Computed values

When CdHgSTe (P3m1) (+2% biaxial strain in the (0001) plane) is calculated with DFT-PBE, the theoretical VBM–CBM gap is 0.0 eV.

We ran r2SCAN+D3(BJ) on Ga2Al3As5 (I-4m2) (+0.8% biaxial strain in the (001) plane) and found that its theoretical VBM–CBM gap is 1.5 eV.

In the lab, GaN (P63mc) shows a band gap of 3.42 eV (direct). When wurtzite GaN (P63mc) is calculated with GW (G0W0 from PBEsol), the theoretical VBM–CBM gap is 3.2 eV.

As measured, unstrained Nb2AlC (MAX phase, P63/mmc) has a band gap of 0 eV (a metal, no gap). When Nb2AlC MAX phase (P63/mmc) (+2% biaxial strain in the (11-20) plane, other dimensions held) is calculated with DFT-PBEsol, the theoretical VBM–CBM gap is 0.0 eV.